compound & symmetry & functional & result & measured \\
\hline
monoclinic GaAlSb$_{2}$ & Cm, no. 8 & PET-MAD-S 1.6 (machine-learned potential) & Hill-averaged shear modulus G$_{H}$ 29.28 GPa; Young's modulus E in the Hill approximation 73.62 GPa; isotropic Poisson ratio (VRH) 0.257; Vickers hardness H$_{V}$ from an empirical formula 4.421 GPa; aggregate compressional wave velocity V$_{P}$ 4.306 km/s; polycrystalline shear wave velocity 2.461 km/s & Al0.5Ga0.5Sb (alloy, F-43m): Knoop hardness = 335 kgf/mm² (polycrystal) \\
cubic AlGa$_{3}$N$_{4}$ & Pm$\bar{3}$m, no. 221 & SevenNet-0 (machine-learned potential) & Hill-averaged shear modulus G$_{H}$ 107.1 GPa; Young's modulus E in the Hill approximation 285.7 GPa; elastic stiffness coefficient c$_{11}$ 340.2 GPa; elastic stiffness coefficient c$_{12}$ 260.7 GPa; elastic stiffness coefficient c$_{44}$ 202.3 GPa; isotropic Poisson ratio (VRH) 0.334 & - \\